Simulation summary

* amorphous In-Ga-Zn oxide (In:Ga:Zn = 5:1:3), In atom (bonded to 6 O; 2.93 Å from the defect) at interstitial H (charge -1; as a hydroxyl; nearest metals Zn at 2.4 Å, In at 2.5 Å, In at 2.6 Å, In at 2.9 Å and In at 3.1 Å): HSE06 on r2SCAN geometries (remark: such values missed their lab check, which had only other elements; a learned potential made the glass; it may ionize in a larger cell; metals trap two of the electrons, and in HSE06 such forms are almost never as stable as charge +1; includes a lasting rearrangement of the glass) ¹¹⁵In quadrupolar coupling constant C_Q 123 MHz
* a-InGaZnO₄ obtained at a quenching rate of 270 K ps⁻¹, In atom (bonded to 4 O; to 5 O without the defect; 2.55 Å from the defect) at an O vacancy (charge 0; the missing O was bonded to 1 In and 2 Zn; nearest metals Zn at 1.7 Å, Zn at 1.7 Å, In at 2.5 Å, Ga at 3.6 Å and Zn at 3.6 Å): LAK on r2SCAN geometries (remark: such values missed their lab check, which had only other elements; a learned potential made the glass) ¹¹⁵In quadrupolar coupling constant C_Q -315 MHz
* amorphous InGaO_x (In/Ga = 1/5), In atom (bonded to 5 O; 3.73 Å from the defect) at an O vacancy (charge +2; the missing O was bonded to 1 In and 3 Ga; nearest metals In at 2.0 Å, Ga at 2.2 Å, Ga at 2.4 Å, Ga at 2.8 Å and Ga at 3.3 Å): DFT (r2SCAN) (remark: such values missed their lab check, which had only other elements; a learned potential made the glass; includes a lasting rearrangement of the glass) ¹¹⁵In quadrupolar coupling constant C_Q 141 MHz, ηQ 0.68
* amorphous oxide with a metal composition of In:Ga:Zn = 5:1:6, In atom (bonded to 5 O; 3.11 Å from the defect) at an O vacancy holding two H (charge 0; as two H on metals; the missing O was bonded to 1 In and 3 Zn; nearest metals Zn at 1.9 Å, Zn at 1.9 Å, In at 2.1 Å, Zn at 2.2 Å and In at 3.6 Å): LAK on r2SCAN geometries (remark: such values missed their lab check, which had only other elements; a learned potential made the glass) ¹¹⁵In quadrupolar coupling constant C_Q 324 MHz
* amorphous oxide with a metal composition of In:Ga:Zn = 4:2:3, In atom (bonded to 5 O; 3.66 Å from the defect) at interstitial H (charge +1; as a hydroxyl; nearest metals Ga at 2.4 Å, In at 2.7 Å, Ga at 2.8 Å, In at 2.8 Å and In at 2.8 Å): DFT (r2SCAN) (remark: such values missed their lab check, which had only other elements; a learned potential made the glass) ¹¹⁵In quadrupolar coupling constant C_Q 103 MHz, ηQ 0.76
* amorphous oxide with a metal composition of In:Ga:Zn = 2:1:1, In atom (bonded to 5 O; 3.83 Å from the defect) at interstitial H (charge -1; as H on metal; nearest metals In at 1.7 Å, Zn at 2.3 Å, Ga at 3.0 Å, In at 3.4 Å and In at 3.4 Å): DFT (r2SCAN) (remark: such values missed their lab check, which had only other elements; a learned potential made the glass; usually not the lowest form at this charge) ¹¹⁵In quadrupolar coupling constant C_Q 142 MHz, ηQ 0.26
* In₂O₃ in the amorphous phase, In atom (bonded to 5 O at 2.05 to 2.34 Å), no defects, quench #2: LAK on r2SCAN geometries (remark: such values missed their lab check, which had only other elements; a learned potential made the glass) ¹¹⁵In quadrupolar coupling constant C_Q -277 MHz
* amorphous oxide with a metal composition of In:Ga:Zn = 4:1:1, In atom (bonded to 5 O; 3.50 Å from the defect) at interstitial H (charge -1; as a hydroxyl; nearest metals In at 2.5 Å, Zn at 2.6 Å, In at 2.7 Å, In at 2.7 Å and In at 3.0 Å): HSE06 on r2SCAN geometries (remark: such values missed their lab check, which had only other elements; a learned potential made the glass; it may ionize in a larger cell; metals trap two of the electrons, and in HSE06 such forms are almost never as stable as charge +1) ¹¹⁵In quadrupolar coupling constant C_Q 263 MHz
* amorphous oxide with a metal composition of In:Ga:Zn = 3:1:2, In atom (bonded to 5 O; 3.38 Å from the defect) at an O vacancy holding one H (charge -1; as H on metal; the missing O was bonded to 4 In; nearest metals In at 1.9 Å, In at 2.0 Å, In at 2.3 Å, In at 2.3 Å and Ga at 3.5 Å): HSE06 on r2SCAN geometries (remark: such values missed their lab check, which had only other elements; a learned potential made the glass; metals trap two of the electrons, and in HSE06 such forms are almost never as stable as charge +1) ¹¹⁵In quadrupolar coupling constant C_Q -160 MHz
* amorphous In-Ga oxide (In:Ga = 1:1), In atom (bonded to 5 O; to 6 O without the defect; 2.39 Å from the defect) at an O vacancy holding two H (charge +2; as one H on metal and a hydroxyl; the missing O was bonded to 1 In and 2 Ga; nearest metals Ga at 1.8 Å, Ga at 1.9 Å, In at 2.4 Å, Ga at 3.4 Å and In at 3.8 Å): LAK on r2SCAN geometries (remark: such values missed their lab check, which had only other elements; a learned potential made the glass) ¹¹⁵In quadrupolar coupling constant C_Q 288 MHz
* amorphous oxide with a metal composition of In:Ga:Zn = 1:2:1, In atom (bonded to 5 O; 3.97 Å from the defect) at interstitial H (charge -1; as H on metal; nearest metals Ga at 1.6 Å, Ga at 2.4 Å, Ga at 2.7 Å, Ga at 2.8 Å and Zn at 3.4 Å): LAK on r2SCAN geometries (remark: such values missed their lab check, which had only other elements; a learned potential made the glass; usually not the lowest form at this charge) ¹¹⁵In quadrupolar coupling constant C_Q -284 MHz
* amorphous InZnO_x (In/Zn = 1/1), In atom (bonded to 5 O and 1 H; to 6 O without the defect; 2.15 Å from the defect) at an O vacancy holding two H (charge +2; as one H on metal and a hydroxyl; the missing O was bonded to 3 In and 1 Zn; nearest metals Zn at 1.9 Å, In at 2.2 Å, In at 2.2 Å, In at 2.7 Å and Zn at 3.3 Å): HSE06 on r2SCAN geometries (remark: such values missed their lab check, which had only other elements; a learned potential made the glass; the structure isn't a minimum in HSE06) ¹¹⁵In quadrupolar coupling constant C_Q -144 MHz